Calculated properties

Oxygen interstitial at the Ga-core Lomer edge dislocation in GaAs (gallium arsenide) (F-43m) (Burgers vector 1/2⟨110⟩, line along ⟨110⟩, glide plane (001), core structure: 5/7 ring, one defect per 16.0 Å of line) was studied in r2SCAN (remark: this method missed its lab check in Si; may be much too strong, as the cell's other dislocations add to the shear; the crystal between the cell's cores is strongly sheared), where its defect–dislocation interaction energy, attraction counted as positive, Fermi energy 0.24 eV above the valence band edge equals 1.63 eV and its defect–dislocation interaction energy, attraction counted as positive, Fermi energy 0.37 eV above the valence band edge equals 1.63 eV. the reaction Sc(Me-amd)3* → Sc(CH3NC(CH3)NCH2)(Me-amd)2* + H* on Al/Sc-terminated Al3Sc(111) precovered with 6.9 CH3 per nm² (2.03 nm² cell, Me-amd: N,N'-dimethylacetamidinate) was studied in rev-vdW-DF2 (remark: this method missed its lab check on clean surfaces' barriers; it binds differently on the clean surface), where its change in transition-state energy from the clean surface, with both energies relative to the gas equals 2.32 eV. Within HSE06 on r2SCAN geometries, an In atom (bonded to 6 O at 2.05 to 2.43 Å) in amorphous In-Ga mixed oxide with a molar In-to-Ga ratio of 1:1 (pristine, quenched model 5) (remark: such values missed their lab check, which had only other elements; a learned potential made the glass) is found to have a QCC C_Q for In-115 of -299 MHz. A Hf atom (in C8H21HfO4; bonded to 4 O, and to 3 Ru of the surface) of reacted Hf(OEt)4 (turned into C8H21HfO4 (with H from the slab, on Ru)) on Ru(0001), with a full layer of H in fcc hollows (coverage 0.63 per nm²) was studied in RPBE ΔSCF on r2SCAN+rVV10 geometries (remark: not checked against measurements; other products may be lower; less sure for a transition metal in a compound), where its core-level Hf 4f7/2 binding-energy shift (relative to Hf bonded to 4 O in gaseous Hf(OEt)4, after adding the adsorbate-free surface's work function) equals -0.83 eV. An N atom (in C6H17HfN2O; bonded to 2 C and Hf; one of 2 alike) of the adsorbed product of the step O-Hf(NEtMe)3* + H2O → O-Hf(NEtMe)2(OH)* + HNEtMe (earlier: Hf(NEtMe)4 binds at O-H and loses NEtMe as HNEtMe) on amorphous HfO₂ with 6.7 OH groups/nm² (at a coverage of 0.84/nm²) was studied in PBEsol ΔSCF on r2SCAN+rVV10 geometries (remark: not checked against measurements; one small patch, and a learned potential made the glass; the product may have lower forms), where its N 1s core-level shift relative to N bonded to 2 C and one Hf in gas-phase Hf(NEtMe)4 equals -1.09 eV. Within r2SCAN on r2SCAN+rVV10 geometries, an N atom (bonded to 2 C and Hf; one of 2 alike) of intact adsorbed Hf(NEtMe)4 on pristine iridium (111) substrate (at a coverage of 0.63/nm²) is found to have a Bader atomic charge q(N) in the electronic ground state of -1.27 e, a net Bader charge of the core-ionized nitrogen atom, core-hole charge included of -1.19 e, a core-hole-induced increase in the adsorbate's Bader electron count (overestimates CT) of 0.57 and an initial-state N 1s CLS range over like atoms (max − min) of 0.15 eV. Within HSE06-D3(BJ)//r2SCAN+rVV10 with a CCSD(T) cluster correction, the etch step (*O)2(*S)SiF + HF(g) + NH3(g) → (*O)2SiF2 + *SH + NH3(g) (HF breaking the Si-S back bond, with NH3 as the proton's relay; S in place of one of the site's O neighbours) on (101) surface of α-cristobalite SiO₂ with a single-silanol density of 4.9 nm⁻² (1.63 nm² surface cell) (remark: not checked against measurements; a proton is already shared or passed in the adsorbed state) is found to have a simultaneous adsorption energy of both reactant molecules (below zero when bound) of -1.45 eV. Within optB88-vdW//rev-vdW-DF2, Al(CH₃)₃ adsorbed on aluminum-terminated RuAl(100) with a precoverage of 3.1 cyclopentadienyl per nm² (surface cell area 1.61 nm²) (remark: the same calculation in rev-vdW-DF2 missed its lab check on clean surfaces; the clean surface's cell may differ in width; it binds differently on the clean surface) is found to have a change in E_ads with respect to the pristine surface (positive = less strongly bound) of 0.66 eV. the gas-phase ligand exchange Cu(P(CH3)3)(acac) + Zn(C2H5)2 → Cu(P(CH3)3)(C2H5) + Zn(C2H5)(acac) (acac: acetylacetonate) was studied in ωB97M-V//ωB97X-D3(BJ) (remark: not checked against measurements), where its ΔH of reaction at 298 K equals 7.2 kJ/mol, its ΔG of reaction at 100 °C and 1 bar equals 5.8 kJ/mol, its ΔG of reaction at 200 °C and 1 bar equals 5.4 kJ/mol, its ΔG of reaction at 300 °C and 1 bar equals 5.0 kJ/mol and its ΔG of reaction at 400 °C and 1 bar equals 4.6 kJ/mol. An O atom (bonded to 2 Ga and 1 Zn; 2.24 Å from the defect) at interstitial H (charge -1; as a hydroxyl; nearest metals Ga at 2.4 Å, Ga at 2.7 Å, Ga at 2.7 Å, In at 2.7 Å and In at 2.8 Å) in amorphous indium gallium zinc oxide with an atomic ratio of In:Ga:Zn = 1:3:2 was studied in r2SCAN (remark: not checked against measurements; a learned potential made the glass; metals trap two of the electrons, and in HSE06 such forms are almost never as stable as charge +1; without the cell's charged background, about 0.2 eV higher per unit of positive charge; with the core hole its sign may differ), where its initial-state O 1s core-level shift (CLS) from the mean O binding energy in the defect-free film equals 0.00 eV and its initial-state chemical shift of the O 1s XPS binding energy from the same atom's defect-free value equals 0.16 eV. Within PBEsol, the band of the rock of CH3 bonded to N (the 2nd highest in wavenumber of 4 such; one mode per cell) at the reacting site after the step SiMe3(NMe2) → SiMe3* + NMe2* on O/Mo(110) (2×1), 0.5 ML in threefold hollow sites (cell area 1.1 nm²) (remark: such values missed their lab check in r2SCAN+rVV10; the product may have lower forms) is found to have a harmonic frequency ω of 1117 cm-1. Within r2SCAN+rVV10, a free-standing rutile (P42/mnm) TiO₂(110) slab with 6 cation layers (p(2×1), clean surfaces, 2 substitutional Al at Ti sites with 1 O vacancy per 38 Å² cell, dopants in the surface cation layer) (remark: this method missed its lab check) is found to have an energy of segregation from the centre of the film (negative if exothermic) of -0.101 eV per Al. Within r2SCAN+rVV10 on rescaled rev-vdW-DF2 geometries, substitutional Sc at the Ti site 1.3 Å below the Al-terminated Al₃Ti(110) surface (remark: the same calculation in rev-vdW-DF2 missed its lab check on pure metals) is found to have an energy to replace one titanium atom with scandium using the elemental solids as reservoirs of 0.26 eV and an E_segr from a like site at 4.0 Å depth to this site (negative if exothermic) of -0.01 eV. The reaction HF(g) → HF(surface, split or whole) on MgO(111), fluorinated (13.1 μ-F per nm²), with 2.2 HF adsorbed per nm² (0.92 nm² surface cell) was studied in rev-vdW-DF2//r2SCAN+rVV10 (remark: not checked against measurements), where its mean ΔE_rxn from zero up to this coverage equals -0.24 eV and its average ΔE of reaction over the coverage range from 1.1 per nm² to the present coverage equals -0.35 eV. Within HSE06-D3(BJ)//r2SCAN+rVV10, the etch step (*Ge)2(*GeH)Si(OH) + HF(g) + H2O(g) → (*Ge)(*GeH)SiF(OH) + *GeH + H2O(g) (HF breaking the Si-Ge back bond, with H2O as the proton's relay) on Si₀.₅Ge₀.₅(100) surface with OH on the Si atom and H on the Ge atom of every dimer, on alternating sides of the dimer row (at the Si atom initially bonded to one O (1.66 Å) and three Ge (2.39, 2.39, 2.46 Å), 2.39 Å bond cleaved, 1.22 nm² surface cell) (remark: not checked against measurements; one random arrangement of the alloy) is found to have a simultaneous adsorption energy of both reactant molecules (below zero when bound) of -1.18 eV, a ΔE (separated reactants → separated products) of -0.50 eV, a reaction energy from separated reactants to separated products at the most favorable site found of -0.66 eV and a relative energy of the adsorbed product state (separated reactants = 0) of -1.06 eV. the aqueous cleavage of the Ti-N bond of Ti(OOH)(OH)2-NHTi(OH)3 (a cluster model of titanium nitride in peroxide) by HO2⁻ (keeping its O-O bond) (3 extra explicit H2O, [etchant] = 1 M, incoming ligand coordinates to the metal first) was studied in ωB97M-V/SMD//B3LYP-D4 (remark: this method missed its lab check; includes the metal's uptake of water; the metal may hold too few waters; forms with a further bridge, which can be much lower, were left out), where its relative Gibbs energy of the pre-reactive complex (25 °C, separated reactants as zero) equals -46.9 kJ/mol, its free energy of intermediate 1 (bond not yet cleaved, new ligand other than water bound to the metal) at 25 °C with respect to the separated reactants equals -44.3 kJ/mol, its ΔG‡(TS2, H transfer) measured from the separated reactants at 25 °C equals -33.5 kJ/mol, its ΔG(separated reactants → Int2) at 25 °C, with the bond still intact and a new ligand other than water on the metal equals -70.4 kJ/mol and its G(TS3, H transfer) − G(isolated reactants) at 25 °C equals -66.8 kJ/mol.